Within Stillinger-Weber (force field), monoclinic HgZn2CdTe4 (mercury zinc cadmium telluride) in Pm, monoclinic is found to have a transverse elastic wave velocity in the polycrystal of 1.715 km/s and a Debye temperature Θ_D from the average sound velocity of 182.2 K.
orthorhombic Ga2SrS2Se2 in Cccm, orthorhombic was studied in HSE12, where its transverse elastic wave velocity in the polycrystal equals 2.271 km/s and its Debye temperature Θ_D from the average sound velocity equals 254.5 K.
monoclinic ordered NbAs0.5P0.5 in Pc, monoclinic was studied in GGA-PBEsol, where its transverse elastic wave velocity in the polycrystal equals 3.811 km/s and its Debye temperature Θ_D from the average sound velocity equals 497.1 K.
orthorhombic Sr2PtO4 (strontium platinum oxide) in Cmmm, orthorhombic was studied in GGA-PBEsol, where its transverse elastic wave velocity in the polycrystal equals 2.670 km/s and its Debye temperature Θ_D from the average sound velocity equals 348.0 K.
monoclinic Cs2PbZn2Se4 (cesium lead zinc selenide) in C2/m, monoclinic was studied in r2SCAN meta-GGA, where its transverse elastic wave velocity in the polycrystal equals 1.700 km/s and its Debye temperature Θ_D from the average sound velocity equals 178.9 K.
Within GGA-PBEsol, monoclinic YIn2AlN4 (yttrium indium aluminum nitride) in Pm, monoclinic is found to have a transverse elastic wave velocity in the polycrystal of 2.938 km/s and a Debye temperature Θ_D from the average sound velocity of 402.7 K.
monoclinic ZnHgCd3STe4 in Cm, monoclinic was studied in Stillinger-Weber (force field), where its transverse elastic wave velocity in the polycrystal equals 1.788 km/s and its Debye temperature Θ_D from the average sound velocity equals 190.3 K.
Within SevenNet-l3i5 (machine-learned potential), monoclinic Mg8Ni3Rh intermetallic in C2/m, monoclinic is found to have a transverse elastic wave velocity in the polycrystal of 2.417 km/s and a Debye temperature Θ_D from the average sound velocity of 313.3 K.
Within GGA-PBEsol, BiAlTe3 in P21/m is found to have a transverse elastic wave velocity in the polycrystal of 1.522 km/s and a Debye temperature Θ_D from the average sound velocity of 161.0 K.
tetragonal Ru2FePd5 intermetallic in I4/mmm, tetragonal was studied in GGA-PBEsol (remark: not the ground state), where its transverse elastic wave velocity in the polycrystal equals 2.905 km/s and its Debye temperature Θ_D from the average sound velocity equals 401.9 K.
tetragonal Al4RhNiPt2Ir4 in I4mm, tetragonal was studied in HSE06 hybrid DFT, where its transverse elastic wave velocity in the polycrystal equals 2.566 km/s and its Debye temperature Θ_D from the average sound velocity equals 359.2 K.
Within PET-OMat-S (machine-learned potential), monoclinic HfTaNb7 intermetallic in Cm, monoclinic is found to have a transverse elastic wave velocity in the polycrystal of 1.392 km/s and a Debye temperature Θ_D from the average sound velocity of 177.7 K.
Within r2SCAN meta-GGA, tetragonal Sc6Co2Ni3Pt intermetallic in I4mm, tetragonal (remark: doubtful) is found to have a transverse elastic wave velocity in the polycrystal of 2.982 km/s and a Debye temperature Θ_D from the average sound velocity of 392.8 K.
orthorhombic La2WN4 (lanthanum tungsten nitride) in Fddd, orthorhombic was studied in GGA-PBEsol, where its transverse elastic wave velocity in the polycrystal equals 2.204 km/s and its Debye temperature Θ_D from the average sound velocity equals 289.8 K.
Within GGA-PBEsol, rhombohedral Ca2Co3Au intermetallic in R-3m, rhombohedral is found to have a transverse elastic wave velocity in the polycrystal of 2.464 km/s and a Debye temperature Θ_D from the average sound velocity of 324.1 K.
Within GGA-PBEsol, orthorhombic Cd4MgSSe4 in Imm2, orthorhombic is found to have a transverse elastic wave velocity in the polycrystal of 1.763 km/s and a Debye temperature Θ_D from the average sound velocity of 197.2 K.
Within rigid-ion Morse (force field), monoclinic Mg4ZrSnO8 (magnesium zirconium tin oxide) in P2/m, monoclinic is found to have a transverse elastic wave velocity in the polycrystal of 3.968 km/s and a Debye temperature Θ_D from the average sound velocity of 585.5 K.
orthorhombic Ni4Li2As3P in Amm2, orthorhombic was studied in PET-OMat-S (machine-learned potential), where its transverse elastic wave velocity in the polycrystal equals 1.913 km/s and its Debye temperature Θ_D from the average sound velocity equals 261.6 K.
Within SOGGA, orthorhombic IrGaS (iridium gallium sulfide) in Pmn21, orthorhombic is found to have a transverse elastic wave velocity in the polycrystal of 2.992 km/s and a Debye temperature Θ_D from the average sound velocity of 394.9 K.
tetragonal LaVO4 (lanthanum orthovanadate) in I41/a, tetragonal (initial structure: C2/c) was studied in GGA-PBEsol, where its transverse elastic wave velocity in the polycrystal equals 2.978 km/s and its Debye temperature Θ_D from the average sound velocity equals 421.6 K.
Within GGA-PBEsol, La2Zn3Cd in P-6m2 is found to have a transverse elastic wave velocity in the polycrystal of 1.893 km/s and a Debye temperature Θ_D from the average sound velocity of 222.7 K.
Within PET-OMat-S+D3(BJ) (machine-learned potential), orthorhombic Ag2Na4Br5Cl in Cmmm, orthorhombic is found to have a transverse elastic wave velocity in the polycrystal of 1.755 km/s and a Debye temperature Θ_D from the average sound velocity of 201.6 K.
Within PET-OMAD-S (machine-learned potential), orthorhombic ordered Hf1.5Ti1.5In in C222, orthorhombic is found to have a transverse elastic wave velocity in the polycrystal of 2.317 km/s and a Debye temperature Θ_D from the average sound velocity of 286.8 K.
Within PET-OMAD-S (machine-learned potential), cubic Ni3PtSi8 (nickel platinum silicide) in Pm-3m, cubic is found to have a transverse elastic wave velocity in the polycrystal of 2.463 km/s and a Debye temperature Θ_D from the average sound velocity of 345.4 K.
Within PET-OMat-S (machine-learned potential), orthorhombic Sc3Ti2GaCo6 intermetallic in Immm, orthorhombic is found to have a transverse elastic wave velocity in the polycrystal of 2.908 km/s and a Debye temperature Θ_D from the average sound velocity of 403.6 K.
Within r2SCAN meta-GGA, orthorhombic InAl2P3 (indium aluminum phosphide) in Pmn21, orthorhombic is found to have a transverse elastic wave velocity in the polycrystal of 3.729 km/s and a Debye temperature Θ_D from the average sound velocity of 440.3 K.
Within r2SCAN meta-GGA, monoclinic Ca2MnNi2 intermetallic in C2/m, monoclinic is found to have a transverse elastic wave velocity in the polycrystal of 2.728 km/s and a Debye temperature Θ_D from the average sound velocity of 335.9 K.
monoclinic Zn2Mg2STe2Se in Pm, monoclinic was studied in PET-MAD-S 1.6 (machine-learned potential), where its transverse elastic wave velocity in the polycrystal equals 2.237 km/s and its Debye temperature Θ_D from the average sound velocity equals 249.4 K.
Ga2Al3As5 in R3m was studied in GGA-PBEsol, where its transverse elastic wave velocity in the polycrystal equals 3.073 km/s and its Debye temperature Θ_D from the average sound velocity equals 358.6 K.
monoclinic ordered Sr3As1.5P0.5 in Cm, monoclinic was studied in PET-MAD-S 1.6 (machine-learned potential) (remark: doubtful: it relaxed to a cell whose proportions differ from the given one's by over 8%), where its transverse elastic wave velocity in the polycrystal equals 1.699 km/s and its Debye temperature Θ_D from the average sound velocity equals 176.0 K.
ScNbO4 in P21/c was studied in GGA-PBEsol, where its transverse elastic wave velocity in the polycrystal equals 4.492 km/s and its Debye temperature Θ_D from the average sound velocity equals 656.1 K.
Within PET-MAD-S 1.6 (machine-learned potential), orthorhombic Be2RaAsP in Cmcm, orthorhombic is found to have a transverse elastic wave velocity in the polycrystal of 2.531 km/s and a Debye temperature Θ_D from the average sound velocity of 306.7 K.